{"formula": "face-centered cubic titanium (001) surface", "case": "slab thickness = 8.1 Å", "xc": "PBEsol", "average nearest-neighbor distance [Å]": 2.732, "film thickness measured between the outermost atomic centers [Å]": 6.081, "shortest interatomic contact [Å]": 2.732}